First-principles data

Ir_i in amorphous La2Hf2O7, charge +2, mean over cells' lowest sites / DFT (r2SCAN) (remark: this method missed its lab check; a learned potential made the glass) / separation of the iridium atom from its closest neighbor: 1.98 Å
an extra Ir atom in amorphous Ga2O3, charge +3, mean over cells' lowest sites / DFT (r2SCAN) (remark: this method missed its lab check; a learned potential made the glass) / separation of the iridium atom from its closest neighbor: 1.93 Å